Calculated properties

MACE-MPA-0 (machine-learned potential) run on As2Mg4O9 (P-3c1, #165), P-3c1 chemical order, 67% hetero-pairs finished: energy per atom referenced to the P-3c1-ordered phase with 50% unlike pairs = 89.10 meV/atom